Computed values

## Ag2MnHfS4 (Pm, #6)
r2SCAN+rVV10 results
density: 5.94 g/cm3
E_hull (compound itself excluded from the hull): 33 meV atom⁻¹
crystal binding energy relative to isolated atoms: 4.56 eV atom⁻¹

## SrNiSn2 (Cmcm, #63)
linear response in PBEsol results
λ: 0.44

## K2MgTa2O7 (R-3m, #166)
r2SCAN, averaged at 300 K results
average hole effective mass: 3.14 m_e

## Lu3ThSn2C2 (P3m1, #156)
PBEsol, at 300 K with vibrations results
atomic volume at 300 K with phonon contributions (PBEsol): 21.11 Å3/atom

## Ba2SrI6 (P-62m)
r2SCAN results
optical permittivity ε_opt: 4.21

## BaAu (Pnma, #62)
PBEsol with the coupling to phonons results
Sommerfeld constant γ: 4.14 mJ/(mol K²)

## HgCo2O4 (Fd-3m, #227)
r2SCAN+U results
maximum zone-center phonon frequency without the nonanalytic correction: 734 cm^-1
frequency ω of the phonon with the highest infrared intensity: 534 cm^-1
strength of the most intense infrared absorption line normalised to the summed strength of all lines: 70 %
I_IR of the most intense line: 2302 km/mol per formula unit
volume-normalized sum of all IR mode intensities: 43.94 km/mol per Å³

## Cu2InGaS4 (I-4, #82)
r2SCAN results
volume per atom: 19.9 Å3/atom

## Ca5SnSb2 (I4/mcm, #140)
PBEsol results
net magnetic moment μ: 0.00 μB per atom

## Ba2ZrO3F2 (I-4m2, #119)
r2SCAN+rVV10 results
formation energy: -3.56 eV atom⁻¹

## Ba2(OH)3I (P-62m)
r2SCAN+rVV10 results
remark: without LO-TO splitting
highest Γ-point phonon frequency: 3649 cm^-1

## TiVSnC (P-3m1, #164)
r2SCAN+rVV10, from the optical spectrum results
free-carrier plasma frequency ω_p: 4.04 eV